Computed values

[DFT (PBEsol)] hexagonal LaH3O3: highest phonon frequency at q = 0 for the cell used in the calculation = 3662 cm-1
[DFT (PBE)] GaAlN2 [Pmn21]: highest phonon frequency at q = 0 for the cell used in the calculation = 699.7 cm-1
[vdW-DF-C09] B3 aluminium arsenide: highest phonon frequency at q = 0 for the cell used in the calculation = 385.1 cm-1
[SevenNet-l3i5+D3(BJ) (machine-learned potential)] Nb2Ta2Sr4BaO15 [P3m1]: highest phonon frequency at q = 0 for the cell used in the calculation = 861.9 cm-1